DFT results

- CoO(OH) (space group P63mc): r2SCAN+rVV10 ΔH$_f$ -1.29 eV per atom